Relaxed structures from a DFT study of interstitial Zn at the Sb core of the 30° Shockley partial in GaSb (F-43m)

They can include metastable forms and reference structures, such as a clean host or a free molecule. Learned potentials proposed many of the starting structures, and made any amorphous part.

The defect in the dipole's cell (Ga288Sb288Zn, charge +1), relaxed in r2SCAN:
577
Lattice="23.1983 -21.2788 1.0439 21.9976 21.2788 -0.9209 0 0 17.3492" pbc="T T T"
Sb 13.516 10.178 -0.39
Ga 16.042 11.051 -0.252
Ga 31.079 11.081 -0.309
Sb 18.602 6.636 -0.199
Sb 26.133 6.628 -0.166
Ga 21.114 7.511 -0.165
Ga 28.628 7.511 -0.222
Sb 21.087 10.169 -0.179
Sb 28.595 10.165 -0.227
Ga 23.595 11.05 -0.174
Sb 16.069 13.716 -0.221
Ga 26.103 14.595 -0.165
Ga 18.669 3.981 -0.126
Ga 26.206 3.974 -0.107
Sb 23.601 13.709 -0.135
Ga 18.592 14.594 -0.148
Sb 18.658 17.252 -0.057
Sb 26.14 17.255 -0.086
Ga 23.839 0.434 0.047
Ga 21.178 18.152 -0.031
Sb 13.891 -0.458 0.14
Ga 16.381 0.451 0.093
Ga 14.011 -3.123 0.296
Ga 29.068 -3.097 0.263
Sb 31.694 -7.504 0.431
Sb 34.228 -3.88 0.433
Ga 11.576 -6.724 0.542
Ga 34.211 -6.566 0.533
Sb 11.551 -4.074 0.521
Sb 9.07 -7.56 0.646
Ga 6.641 -3.131 0.77
Ga 36.772 -3.04 0.928
Sb 6.785 -0.459 0.929
Zn 10.694 -0.8 1.022
Ga 4.317 0.464 1.045
Sb 44.586 -0.459 1.18
Ga 42.113 0.447 1.248
Sb 4.575 3.119 1.302
Sb 36.934 -0.396 1.412
Ga 7.117 4.001 1.365
Sb 7.181 6.66 1.471
Ga 37.318 4.052 1.623
Sb 37.357 6.691 1.66
Ga 9.718 7.501 1.684
Sb 12.332 3.056 1.832
Sb 34.833 3.217 1.827
Ga 32.362 7.566 1.799
Sb 32.342 10.205 1.827
Ga 12.256 11.096 1.75
Sb 14.804 6.628 1.864
Sb 29.889 6.636 1.936
Sb 17.308 10.173 1.931
Ga 14.861 3.965 1.952
Ga 29.95 3.98 2.005
Sb 22.376 6.627 2.012
Ga 17.325 7.512 1.955
Ga 24.878 7.507 2.004
Sb 24.844 10.162 1.992
Ga 27.343 11.042 1.952
Ga 19.825 11.051 1.986
Sb 19.84 13.711 2.025
Sb 27.335 13.696 1.991
Ga 22.351 14.597 2.042
Sb 32.522 -0.439 2.129
Sb 19.945 3.092 2.063
Sb 27.466 3.088 2.065
Ga 22.447 3.973 2.075
Sb 22.405 17.256 2.131
Ga 24.912 18.158 2.108
Sb 25.136 -0.453 2.208
Ga 20.11 0.443 2.225
Ga 27.627 0.434 2.166
Ga 22.765 -17.266 2.346
Sb 17.627 -0.453 2.271
Sb 20.262 -18.167 2.383
Sb 22.835 -14.611 2.431
Ga 25.344 -13.722 2.439
Ga 22.834 -6.641 2.439
Sb 22.773 -3.986 2.367
Ga 17.752 -3.107 2.387
Ga 25.276 -3.106 2.372
Ga 12.675 0.469 2.377
Ga 17.85 -13.71 2.495
Sb 17.857 -11.059 2.521
Sb 25.371 -11.065 2.472
Ga 20.355 -10.177 2.473
Ga 27.886 -10.186 2.517
Sb 20.333 -7.523 2.454
Sb 27.879 -7.527 2.491
Ga 15.318 -6.66 2.529
Sb 15.265 -4.003 2.466
Sb 30.354 -3.981 2.475
Ga 32.863 -3.056 2.529
Ga 12.851 -10.221 2.648
Ga 30.395 -6.64 2.573
Sb 32.943 -11.098 2.681
Sb 12.839 -7.578 2.682
Sb 35.477 -7.503 2.738
Ga 34.809 0.705 2.663
Ga 7.83 -6.704 2.843
Ga 10.312 -3.212 2.77
Sb 7.826 -4.058 2.917
Ga 38.009 -6.656 2.98
Sb 38.064 -3.994 3.071
Ga 8.03 0.47 3.117
Ga 40.611 -3.13 3.163
Sb 3.066 -0.451 3.199
Ga 0.586 0.455 3.268
Sb 40.885 -0.475 3.402
Ga 38.418 0.39 3.511
Sb 8.388 3.093 3.54
Sb 10.4 -0.616 3.57
Sb 38.539 3.08 3.735
Ga 36.113 7.559 3.845
Ga 10.965 3.89 3.924
Sb 10.985 6.579 3.892
Sb 13.514 10.178 3.948
Ga 33.628 4.17 3.987
Sb 33.592 6.778 3.98
Ga 13.509 7.498 4.005
Ga 31.092 11.047 4.025
Sb 18.601 6.632 4.138
Ga 28.635 7.513 4.111
Sb 28.597 10.163 4.109
Ga 16.037 11.058 4.088
Sb 16.058 13.726 4.12
Sb 16.163 3.082 4.16
Sb 31.211 3.09 4.157
Ga 18.671 3.977 4.212
Ga 26.207 3.969 4.228
Sb 26.141 6.624 4.169
Ga 21.112 7.51 4.173
Sb 21.086 10.167 4.156
Ga 23.592 11.049 4.163
Sb 23.598 13.707 4.2
Ga 18.582 14.596 4.196
Ga 26.1 14.594 4.174
Ga 31.281 0.408 4.308
Sb 23.715 3.087 4.254
Sb 18.638 17.255 4.294
Sb 26.139 17.253 4.254
Ga 21.157 18.154 4.312
Sb 28.811 -0.456 4.389
Sb 21.397 -0.449 4.389
Ga 16.393 0.441 4.44
Ga 23.883 0.435 4.368
Sb 23.997 -18.16 4.509
Ga 26.518 -17.26 4.521
Ga 21.513 -3.103 4.524
Ga 19.02 -17.273 4.569
Sb 19.086 -14.616 4.646
Sb 26.595 -14.603 4.611
Ga 21.585 -13.725 4.607
Sb 21.603 -11.067 4.639
Ga 24.108 -10.183 4.636
Sb 24.093 -7.527 4.617
Ga 19.08 -6.646 4.624
Ga 26.603 -6.65 4.644
Sb 19.021 -3.993 4.554
Sb 26.547 -3.995 4.564
Ga 14.025 -3.146 4.648
Ga 29.054 -3.101 4.607
Sb 13.921 -0.483 4.553
Ga 29.119 -13.723 4.677
Sb 29.156 -11.059 4.701
Ga 16.607 -10.183 4.699
Sb 16.586 -7.533 4.685
Sb 14.12 -11.085 4.79
Ga 31.682 -10.18 4.822
Sb 31.698 -7.503 4.767
Sb 34.245 -3.882 4.766
Ga 11.587 -6.746 4.881
Ga 34.218 -6.568 4.867
Sb 11.576 -4.107 4.894
Sb 9.081 -7.587 4.985
Ga 6.635 -3.118 5.121
Ga 36.813 -3.083 5.244
Ga 34.895 0.699 5.176
Sb 6.766 -0.447 5.27
Ga 4.304 0.47 5.385
Sb 44.516 -0.455 5.544
Ga 42.035 0.447 5.632
Sb 4.57 3.122 5.641
Sb 37.177 -0.465 5.695
Ga 7.116 3.998 5.706
Sb 7.18 6.657 5.81
Ga 37.344 4.056 5.915
Sb 37.367 6.691 5.99
Ga 9.716 7.503 6.021
Sb 34.874 3.196 6.077
Ga 12.254 11.098 6.088
Sb 12.317 3.017 6.167
Sb 14.797 6.613 6.2
Ga 32.356 7.569 6.186
Sb 32.343 10.204 6.188
Ga 14.844 3.944 6.285
Ga 29.942 3.981 6.305
Sb 22.379 6.627 6.347
Sb 29.882 6.636 6.276
Ga 17.318 7.503 6.29
Ga 24.88 7.504 6.336
Sb 17.305 10.165 6.265
Sb 24.842 10.157 6.327
Ga 19.822 11.043 6.322
Ga 27.341 11.032 6.289
Sb 27.327 13.683 6.327
Sb 32.745 -0.381 6.413
Sb 19.955 3.093 6.399
Sb 27.459 3.087 6.405
Ga 22.454 3.974 6.412
Sb 19.839 13.702 6.358
Ga 22.348 14.592 6.376
Ga 24.899 18.155 6.439
Ga 20.161 0.445 6.548
Ga 27.581 0.433 6.548
Sb 22.397 17.25 6.462
Sb 17.693 -0.459 6.582
Sb 25.104 -0.457 6.572
Sb 20.245 -18.166 6.727
Ga 22.752 -17.263 6.689
Sb 22.771 -3.989 6.708
Ga 17.775 -3.114 6.721
Ga 25.272 -3.109 6.712
Ga 12.59 0.408 6.717
Sb 22.827 -14.607 6.771
Ga 17.857 -13.708 6.827
Ga 25.338 -13.716 6.779
Sb 25.37 -11.058 6.81
Ga 20.356 -10.178 6.812
Sb 20.333 -7.525 6.797
Sb 27.888 -7.515 6.829
Ga 22.833 -6.643 6.779
Sb 15.296 -4.023 6.803
Sb 30.377 -3.958 6.807
Sb 17.859 -11.059 6.859
Ga 27.887 -10.176 6.858
Ga 15.335 -6.677 6.864
Ga 30.407 -6.623 6.907
Ga 32.892 -3.017 6.851
Sb 32.94 -11.097 7.019
Ga 12.864 -10.263 6.979
Sb 12.869 -7.634 6.993
Sb 35.47 -7.502 7.079
Ga 10.32 -3.281 7.111
Ga 7.821 -6.722 7.169
Ga 38 -6.653 7.331
Sb 7.82 -4.081 7.252
Sb 38.042 -3.988 7.438
Ga 40.583 -3.116 7.514
Sb 3.043 -0.454 7.519
Ga 7.93 0.474 7.492
Ga 0.584 0.462 7.585
Sb 10.296 -0.679 7.694
Sb 40.761 -0.451 7.793
Ga 38.274 0.483 7.946
Sb 8.389 3.087 7.882
Sb 38.506 3.143 8.089
Sb 10.983 6.577 8.226
Ga 36.119 7.538 8.188
Ga 10.975 3.89 8.255
Ga 33.643 4.003 8.3
Sb 33.628 6.658 8.308
Ga 13.508 7.498 8.337
Sb 13.515 10.177 8.282
Sb 28.594 10.155 8.446
Ga 16.04 11.05 8.422
Ga 31.078 11.064 8.362
Sb 16.174 3.085 8.489
Sb 31.176 3.116 8.485
Ga 18.677 3.982 8.544
Sb 18.606 6.637 8.473
Sb 26.132 6.625 8.508
Ga 21.116 7.512 8.508
Ga 28.627 7.503 8.452
Sb 21.086 10.167 8.494
Ga 23.592 11.046 8.5
Sb 16.066 13.715 8.453
Sb 23.592 13.704 8.538
Ga 18.587 14.592 8.527
Ga 26.092 14.589 8.507
Ga 31.405 0.474 8.556
Sb 23.715 3.086 8.595
Ga 26.207 3.972 8.568
Sb 26.119 17.246 8.586
Sb 18.648 17.251 8.618
Ga 21.165 18.152 8.646
Sb 21.374 -0.452 8.749
Sb 28.911 -0.447 8.69
Ga 16.47 0.449 8.73
Ga 23.855 0.434 8.727
Sb 23.997 -18.157 8.844
Sb 14.026 -0.488 8.793
Ga 19.013 -17.267 8.915
Ga 26.516 -17.252 8.856
Sb 26.594 -14.598 8.947
Ga 21.579 -13.721 8.949
Sb 19.021 -3.996 8.9
Sb 26.555 -3.985 8.901
Ga 21.511 -3.105 8.867
Ga 29.067 -3.097 8.939
Sb 19.078 -14.609 8.988
Ga 29.12 -13.725 9.016
Sb 21.603 -11.064 8.979
Sb 29.155 -11.061 9.039
Ga 16.602 -10.196 9.04
Ga 24.109 -10.179 8.976
Sb 16.584 -7.545 9.031
Sb 24.097 -7.522 8.956
Ga 19.076 -6.65 8.967
Ga 26.608 -6.642 8.981
Ga 14.041 -3.15 8.969
Sb 14.113 -11.1 9.141
Sb 31.692 -7.5 9.106
Sb 34.227 -3.878 9.107
Ga 31.68 -10.177 9.159
Ga 11.614 -6.837 9.179
Ga 34.21 -6.564 9.208
Sb 11.631 -4.223 9.166
Sb 9.08 -7.582 9.313
Ga 6.609 -3.129 9.441
Ga 36.772 -3.039 9.603
Sb 6.648 -0.452 9.607
Ga 4.21 0.484 9.725
Sb 44.555 -0.459 9.866
Ga 42.09 0.449 9.93
Sb 4.562 3.125 9.978
Ga 7.121 3.987 10.046
Sb 36.938 -0.394 10.088
Sb 7.178 6.65 10.15
Ga 37.318 4.052 10.306
Sb 37.357 6.691 10.35
Ga 9.715 7.502 10.355
Ga 12.255 11.096 10.423
Sb 12.362 3.046 10.486
Sb 34.833 3.217 10.505
Sb 14.812 6.635 10.531
Ga 32.362 7.561 10.474
Sb 32.344 10.199 10.501
Ga 14.87 3.975 10.614
Sb 29.888 6.633 10.612
Ga 17.33 7.516 10.626
Sb 17.31 10.176 10.605
Ga 27.342 11.037 10.622
Sb 10.362 -0.682 10.65
Sb 19.949 3.093 10.737
Sb 27.465 3.087 10.741
Ga 22.449 3.973 10.749
Ga 29.95 3.977 10.681
Sb 22.376 6.627 10.686
Ga 24.878 7.505 10.678
Sb 24.843 10.159 10.665
Ga 19.826 11.052 10.66
Sb 19.838 13.711 10.699
Sb 27.332 13.689 10.656
Ga 22.347 14.595 10.716
Sb 32.523 -0.438 10.806
Ga 27.626 0.434 10.847
Sb 22.395 17.253 10.805
Ga 24.899 18.152 10.778
Sb 17.647 -0.453 10.941
Sb 25.134 -0.453 10.894
Ga 12.732 0.435 10.89
Ga 20.124 0.444 10.906
Ga 22.755 -17.261 11.024
Sb 22.774 -3.986 11.049
Sb 20.254 -18.166 11.06
Sb 22.829 -14.607 11.108
Ga 25.338 -13.718 11.118
Sb 25.368 -11.061 11.149
Sb 20.333 -7.523 11.138
Ga 22.834 -6.641 11.118
Sb 15.288 -4.018 11.14
Ga 17.766 -3.108 11.062
Ga 25.277 -3.106 11.051
Ga 17.85 -13.71 11.175
Sb 17.856 -11.059 11.204
Ga 20.354 -10.177 11.153
Ga 27.883 -10.182 11.195
Sb 27.878 -7.524 11.168
Ga 15.326 -6.671 11.204
Ga 30.394 -6.639 11.249
Sb 30.354 -3.979 11.151
Ga 32.863 -3.055 11.204
Ga 12.859 -10.246 11.33
Ga 10.336 -3.27 11.263
Ga 34.811 0.705 11.34
Sb 32.941 -11.097 11.354
Sb 12.854 -7.612 11.353
Sb 35.476 -7.503 11.412
Ga 7.827 -6.713 11.499
Sb 7.839 -4.069 11.557
Ga 38.008 -6.656 11.655
Sb 38.062 -3.994 11.747
Ga 8.109 0.446 11.665
Ga 40.609 -3.13 11.842
Sb 3.018 -0.457 11.881
Ga 0.552 0.459 11.954
Sb 40.882 -0.476 12.089
Ga 38.416 0.388 12.195
Sb 8.434 3.065 12.198
Sb 38.539 3.078 12.416
Ga 36.11 7.571 12.535
Ga 11 3.896 12.573
Sb 10.995 6.582 12.556
Sb 13.518 10.182 12.621
Ga 33.629 4.173 12.664
Sb 33.591 6.781 12.659
Ga 13.517 7.504 12.672
Ga 31.093 11.052 12.695
Sb 16.161 3.092 12.826
Sb 31.212 3.092 12.834
Sb 18.602 6.634 12.811
Sb 26.14 6.625 12.844
Ga 21.113 7.511 12.846
Ga 28.635 7.516 12.786
Sb 21.087 10.168 12.831
Sb 28.598 10.166 12.781
Ga 23.594 11.049 12.837
Ga 16.04 11.061 12.761
Sb 16.06 13.728 12.796
Ga 26.105 14.594 12.84
Sb 23.713 3.088 12.93
Ga 18.671 3.978 12.884
Ga 26.205 3.969 12.904
Sb 23.602 13.708 12.872
Ga 18.584 14.596 12.872
Sb 26.147 17.253 12.914
Ga 31.282 0.41 12.985
Sb 18.641 17.255 12.971
Ga 21.161 18.153 12.991
Sb 13.872 -0.481 13.121
Sb 28.813 -0.455 13.067
Sb 21.38 -0.447 13.082
Ga 16.348 0.447 13.07
Ga 23.871 0.436 13.054
Sb 23.992 -18.158 13.184
Ga 19.018 -17.273 13.249
Ga 26.514 -17.256 13.196
Sb 19.016 -3.987 13.239
Sb 26.547 -3.993 13.242
Ga 21.509 -3.101 13.205
Sb 19.085 -14.615 13.325
Sb 26.593 -14.601 13.287
Ga 21.583 -13.724 13.286
Sb 21.603 -11.067 13.318
Ga 24.108 -10.182 13.315
Sb 24.093 -7.526 13.295
Ga 19.074 -6.641 13.306
Ga 26.603 -6.648 13.322
Ga 14.02 -3.134 13.294
Ga 29.054 -3.1 13.284
Ga 29.119 -13.724 13.351
Sb 29.156 -11.059 13.375
Ga 16.603 -10.178 13.381
Sb 16.58 -7.528 13.371
Sb 31.698 -7.504 13.442
Sb 34.245 -3.884 13.442
Sb 14.113 -11.07 13.49
Ga 31.683 -10.181 13.497
Ga 11.569 -6.701 13.499
Ga 34.219 -6.569 13.542
Sb 11.552 -4.051 13.465
Sb 9.078 -7.58 13.646
Ga 6.651 -3.133 13.763
Ga 36.813 -3.085 13.921
Sb 6.843 -0.462 13.854
Ga 34.895 0.699 13.853
Ga 4.363 0.462 13.995
Sb 44.519 -0.457 14.239
Ga 42.037 0.446 14.319
Sb 4.586 3.114 14.302
Sb 37.174 -0.468 14.375
Ga 7.134 3.979 14.358
Sb 7.189 6.645 14.473
Ga 37.343 4.057 14.594
Sb 37.367 6.694 14.671
Ga 9.722 7.497 14.69
Sb 12.342 3.061 14.828
Sb 34.874 3.197 14.753
Ga 12.256 11.096 14.762
Sb 14.808 6.634 14.873
Ga 32.356 7.581 14.861
Sb 17.312 10.175 14.94
Sb 32.339 10.22 14.865
Ga 14.862 3.973 14.956
Ga 29.942 3.987 14.98
Sb 22.375 6.626 15.022
Sb 29.883 6.643 14.951
Ga 17.328 7.515 14.964
Ga 24.877 7.503 15.011
Sb 24.841 10.158 15.002
Ga 19.829 11.05 14.996
Ga 27.34 11.034 14.962
Sb 19.848 13.708 15.033
Sb 27.327 13.685 14.998
Sb 32.746 -0.381 15.088
Sb 19.944 3.093 15.075
Sb 27.459 3.09 15.08
Ga 22.447 3.971 15.088
Ga 22.359 14.597 15.051
Sb 22.418 17.256 15.135
Ga 24.926 18.159 15.108
Sb 25.103 -0.456 15.249
Ga 20.097 0.443 15.227
Ga 27.58 0.436 15.224
Sb 17.603 -0.447 15.26
Ga 12.647 0.456 15.266
Sb 20.248 -18.167 15.403
Ga 22.754 -17.265 15.366
Sb 22.83 -14.609 15.448
Sb 22.769 -3.987 15.386
Ga 17.748 -3.1 15.396
Ga 25.271 -3.108 15.39
Ga 17.856 -13.705 15.505
Ga 25.34 -13.717 15.457
Sb 17.858 -11.056 15.538
Sb 25.372 -11.059 15.486
Ga 20.355 -10.176 15.49
Ga 27.889 -10.176 15.532
Sb 20.33 -7.522 15.474
Sb 27.889 -7.516 15.503
Ga 15.312 -6.654 15.541
Ga 22.831 -6.642 15.456
Sb 15.263 -3.999 15.474
Sb 30.378 -3.959 15.482
Ga 32.892 -3.017 15.526
Ga 30.409 -6.624 15.582
Sb 32.943 -11.101 15.692
Ga 12.842 -10.19 15.661
Sb 12.819 -7.538 15.672
Ga 10.306 -3.285 15.68
Sb 35.472 -7.503 15.754
Ga 7.82 -6.722 15.836
Sb 7.816 -4.083 15.91
Sb 10.324 -0.654 15.876
Ga 38.001 -6.653 16.006
Sb 38.044 -3.989 16.114
Ga 7.962 0.49 16.094
Ga 40.586 -3.118 16.19
Sb 3.129 -0.451 16.175
Ga 0.647 0.454 16.254
Sb 40.762 -0.454 16.474
Ga 38.275 0.48 16.623
Sb 8.395 3.094 16.55
Sb 38.51 3.139 16.763
Ga 10.976 3.888 16.921
Sb 10.987 6.577 16.901
Ga 36.111 7.559 16.857
Ga 33.642 4.008 16.974
Sb 33.626 6.665 16.981
Ga 13.511 7.499 17.014
Ga 31.406 0.476 17.23
Sb 16.159 3.092 17.168
Sb 31.177 3.119 17.159
Sb 23.712 3.087 17.269
Sb 21.352 -0.45 17.413
Sb 28.914 -0.447 17.363
Sb 24.012 -18.162 17.515
Ga 26.531 -17.265 17.525
Ga 21.499 -3.103 17.54
Ga 19.016 -17.269 17.59
Sb 26.602 -14.607 17.618
Ga 21.582 -13.723 17.623
Sb 24.1 -7.523 17.629
Ga 19.066 -6.644 17.639
Sb 19.004 -3.988 17.57
Sb 26.557 -3.985 17.575
Sb 19.081 -14.611 17.662
Ga 29.126 -13.73 17.679
Sb 21.606 -11.065 17.653
Sb 29.159 -11.064 17.709
Ga 16.596 -10.185 17.714
Ga 24.111 -10.18 17.651
Sb 16.57 -7.532 17.701
Ga 26.61 -6.643 17.655
Sb 14.101 -11.071 17.806
Ga 31.683 -10.181 17.832
